[the study of a defect in HSE06 (with r2SCAN's lattice and size correction)] Ca1 O7 Ti3 (#62), vanadium substituting for Ti: HSE06 donor ionization energy = 2.61 eV, deepest defect transition level measured from the nearer of the VBM and CBM (HSE06) = 2.20 eV
[optB86b-vdW] CaPbTe2 (P4/mmm): cell volume per atom = 33 A^3/atom
[DFT-r2SCAN] La4 S3 Te1 (#194): ΔHf = -2.3 eV per atom
[DFT-r2SCAN] N4 Sc1 Ta3 (#221): shear modulus of elasticity = 153 GPa, Young's modulus = 397 GPa
[r2SCAN+rVV10] In1 Te3 (#63): cell volume per atom = 31 A^3/atom
[DFT-HSE06] Bi1 Er1 O3 (#161) (remark: 4f moments left out): magnetic moment per atom = 0.0 Bohr magnetons per atom
[DFT-r2SCAN] C3 Hf2 V2 (#166): calculated band gap = 0.0 eV
[r2SCAN+rVV10] Ho1 O3 V1 (#62): effective mass of electrons = 2.07 m_e
[DFT-r2SCAN] Bi2 Ti3 (#166): highest magnetic moment on any atom = 0.69 μB, Js = 0.00 T, absolute value of the spin polarization at EF = 0.00 %, energy of the lowest non-ferromagnetic order relative to the ferromagnetic state = -26 meV per magnetic atom
[r2SCAN+U] O9 V4 Zn2 (#2): ΔHf = -2.3 eV per atom
[r2SCAN+rVV10] Mg1 Pm2 Se4 (#227) (remark: 4f moments left out): magnetic moment per atom = 0.0 Bohr magnetons per atom
[DFT-r2SCAN] CrB-type HfAl(021) slab (#63): WF = 4.5 eV